Computed values

Q: What does r2SCAN give for LaIr3Ga2 (P6/mmm)?
A: The volume is 18 Å³ per atom.

Task: estimate the r²SCAN+rVV10 result for PdTe3Se2 (P-3m1, #164).
Answer: volume 25 Å³ per atom

Q: What does r²SCAN+rVV10 give for PdAgCs2I5 (Pmm2, #25)?
A: The electron effective mass is 0.31 electron masses.

Q: What does r2SCAN give for Cs2RbLuF6 (Fm-3m)?
A: The bulk modulus is 33 GPa, the shear modulus is 13 GPa and the Young's modulus is 34 GPa.

Q: What does r²SCAN, for the best-conducting or the mean polarisation give for TlLiI (P4/nmm, #129) (wavelength: 633, thickness: 10)?
A: The energy of the lowest plasmon for the best-conducting or the mean polarisation is 2.30 eV.

Task: estimate the r2SCAN result for Pb7Li9 (P4/mmm, #123) (wavelength: 633, thickness: 10).
Answer: least plasma energy over polarisations 3.79 eV, reflectance at 633 nm 89 %, plasmonic quality −ε1/ε2 at 633 nm 2.05, lightness L* 95, redness a* -1 and yellowness b* 5

Q: What does HSE06 give for MoCuCsO4 (F-43m, #216)?
A: The magnetic moment is 0.0 μB per atom.

Task: estimate the an optimally tuned hybrid (PBE-based) result for CdMg5Te2O12 (P1, #1).
Answer: tuned share of exact exchange at short range 29.1 % and spread of the Wannier function that it's tuned on 0.88 Å²

Q: What does HSE06 give for BiBaO2I (I4mm, #107)?
A: The calculated least direct gap is 3.23 eV.

Task: estimate the r²SCAN+rVV10 result for Ta2SrCl12 (P-4, #81).
Answer: density 3.47 g/cm³, energy above competing phases 7 meV/atom and cohesive energy 4.19 eV/atom

Task: estimate the r2SCAN result for BiInMgH (P4/nmm, #129).
Answer: calculated band gap 0.0 eV

Q: What does r2SCAN give for Y2NaPS2 (P-3m1, #164)?
A: The formation energy is -2.0 eV per atom.